Computed values

Q: What does PBE0-D3(BJ) give for the gas-phase reaction Mg(dmp)2 → Mg(dmp) + dmp (dmp: 3-dimethylaminopropyl) (remark: not checked against measurements)?
A: The bond dissociation enthalpy, ΔH_298 is 303.5 kJ mol⁻¹ and the ΔS of reaction at T = 298 K and p = 1 bar is 222 J/(mol K).

Q: What does transition-state theory on rev-vdW-DF2//r²SCAN+rVV10 give for the reaction aniline → NHPh* + H* (by N-H scission, on the surface's metal atoms) on Ru(0001)-(2×2)-O (0.25 ML, hcp sites) (supercell area 1.01 nm², p_gas = 10 Pa) (remark: this method missed its lab check on sticking probabilities; with estimated vibrations)?
A: The log k (base 10, k in s⁻¹) for the surface reaction from the adsorbed state at 250 °C is 0.4.

Task: estimate the ωB97M-V//r²SCAN+rVV10 result for trifluoroacetylacetone (enol) adsorbed on Si0.5Ge0.5(100)-(2×1), with one H on each dimer atom (coverage 0.82 per nm², reacted: C5H6O2F3 (with H from the surface, on Si)) (remark: not checked against measurements; one random arrangement of the alloy; other products may be lower).
Answer: energy of reactive adsorption from the gas phase, negative for exothermic adsorption -1.48 eV

Q: What does r²SCAN+rVV10 give for SF₆/chlorinated rutile-TiO₂(110) (Cl_t 2.6 nm⁻², Cl_br 2.6 nm⁻²) (intact molecule, surface coverage 0.87 nm^-2) (remark: not checked against measurements; depends on the slab's thickness)?
A: The electronic adsorption energy ΔE_ads, exothermic negative is -0.50 eV.

Q: What does PBE0-D3(BJ)//ωB97X-D3(BJ) give for the gas-phase reaction HfCp2Cl2 + HOSiH2OSiH2OH → Hf(OSiH2OSiH2OH)Cp2Cl + HCl (second reactant: a molecular model of a pair of neighbouring silanols; surface modeled: silica) (remark: not checked against measurements; the saddle lies below the separated products; a proton relay through the neighboring OH wasn't searched, and can be far lower; a lower saddle may exist)?
A: The ΔH‡ (298 K, singlet path, vs. separated reactants) is -17.0 kJ mol⁻¹.

Q: What does ωB97X-D3(BJ) give for gaseous SiF(OEt) (name: ethoxofluorosilicon)?
A: The Hirshfeld partial charge on silicon is 0.34 e, the Hirshfeld partial charge on fluorine is -0.22 e and the Hirshfeld group charge q(OEt) is -0.13 e.

Task: estimate the r²SCAN+rVV10 result for an N atom (in C6H16HfN2; bonded to 2 C and Hf; one of 2 alike) of the adsorbed product of the step O-H* + O-Hf(NEtMe)3* → (O)2Hf(NEtMe)2* + HNEtMe (earlier: Hf(NEtMe)4 binds at O-H and loses NEtMe as HNEtMe) on OH- and H-passivated Si(100)-2×1 (one of each per dimer, OH lining one side of the row and H the other) (surface coverage 0.85 nm⁻²) (remark: the product may have lower forms).
Answer: shortest N–C bond 1.45 Å, longest N–C bond length 1.46 Å, N-Hf bond distance 2.01 Å and z − z(top heavy atom of the adsorbate-free surface) 2.6 Å

Q: What does HSE06 (relaxed in HSE06) give for O-site F in amorphous Ga-Zn mixed oxide ([Ga]:[Zn] = 2:1) (3-fold O site, pre-defect distances 1.82/1.84 Å to Ga and 1.95 Å to Zn) (remark: a learned potential made the glass; not checked against measurements; one site in one model; includes a lasting rearrangement of the glass)?
A: The V_O filling energy per ½F₂ (charge 0 vacant, +1 occupied, ε_F at the CBM, negative if energy is released) is -3.96 eV and the V_O filling energy per ½F₂ (charge +2 vacant, +1 occupied, ε_F at the CBM, negative if energy is released) is -5.17 eV.

Task: estimate the r²SCAN result for a Zn atom (neighbours O at 1.88, 1.96 and 2.02 Å; H at 1.66 Å; nearest metal Zn at 2.84 Å; 1.66 Å from the defect) at an O vacancy holding one H (charge -1; as H on metal; the missing O was bonded to 1 Ga and 3 Zn; nearest metals Zn at 1.4 Å, Zn at 1.9 Å, Zn at 2.0 Å, Ga at 2.3 Å and Zn at 3.3 Å) in amorphous Ga-Zn oxide (Ga:Zn = 1:5) (remark: such values missed their lab check; a learned potential made the glass; it may ionize in a larger cell; metals trap two of the electrons, and in HSE06 such forms are almost never as stable as charge +1).
Answer: ⁶⁷Zn quadrupole coupling C_Q (eQV_zz/h) 14.6 MHz and electric-field-gradient (EFG) asymmetry η 0.62

Task: estimate the ωB97M-V//ωB97X-D3(BJ) result for the reactant complex of the gas-phase addition Mo((CH3)3CN)2(N(CH3)2)2 + H2O → Mo((CH3)3CNH)((CH3)3CN)(N(CH3)2)2(OH) (singlet) (remark: not checked against measurements).
Answer: relative enthalpy at 298 K (vs. separated reactants) -23.0 kJ mol⁻¹

Task: estimate the r²SCAN result for an In atom (bonded to 5 O; to 6 O without the defect; 3.63 Å from the defect) at interstitial H (charge -1; as a hydroxyl; nearest metals Zn at 2.2 Å, In at 2.4 Å, In at 2.6 Å, In at 2.7 Å and Ga at 3.0 Å) in a-InGaZnO (In:Ga:Zn = 3:1:2) (remark: not checked against measurements; a learned potential made the glass; metals trap two of the electrons, and in HSE06 such forms are almost never as stable as charge +1; without the cell's charged background, about 0.2 eV higher per unit of positive charge; with the core hole its sign may differ).
Answer: initial-state contribution to the In 1s binding energy shift from the average over In atoms in the defect-free film 0.02 eV and initial-state ΔBE(In 1s) vs. the same atom without the defect 0.10 eV

Task: estimate the rev-vdW-DF2 result for SiF adsorbed on Co/Si-terminated CoSi₂(110) (1.21 nm² of surface per periodic cell) (remark: not checked against measurements; at best metastable in rev-vdW-DF2).
Answer: average formation energy ΔE_form per adsorbed species at 12.4 adsorbates/nm², with gaseous HF, SiH₄ and H₂ as references -1.48 eV